DFT (LDA) gives ScGaAl3As5 (Imm2) an energy of formation of -0.5 eV per atom.
PET-OMat-S (machine-learned potential) predicts that In₄Al₃As₂Sb₅ (#160) has an energy of formation of -0.1 eV per atom.
DFT (LDA) predicts that Sc2GeSe (R-3m) has an energy of formation of -1.4 eV per atom.
DFT-PBEsol predicts that ZrCdGa2 (P4/mmm) has an energy of formation of -0.4 eV per atom.
rev-vdW-DF2 predicts that Hf3Sb (Pm-3m) has an energy of formation of -0.3 eV per atom.
DFT-PBEsol gives LuTaO₄ (#36) an energy of formation of -3.2 eV per atom.
r2SCAN+D4 gives ordered InTe₀.₅Se₀.₅ (#187) an energy of formation of -0.5 eV per atom.
DFT-HSE06 gives Sr₂PdAl (#160) (remark: doubtful: it includes the strain energy of another functional's geometry) an energy of formation of -0.5 eV per atom.